Calculated properties

According to PBEsol, Ba₂PbTiO₆ (Fm3̄m) has a longitudinal wave velocity of the polycrystalline aggregate of 5.955 km s⁻¹, a polycrystalline transverse sound velocity of 3.418 km s⁻¹ and a Θ_D (elastic) of 468.2 K.
At the r2SCAN level, Ru₂B₃ (P6₃/mmc) shows a density of states within about 0.2 eV of the Fermi energy of 0.193 states/eV per atom.
At the GLLB-SC level, AlB₃N₄ (Pmm2) (at 3 GPa) shows a computed minimum vertical band gap of 5.058 eV.
According to PBE, iridium monosilicide (IrSi) (P2₁3) (on the lattice of CoSi) has a computed bandgap energy of 0.0 eV.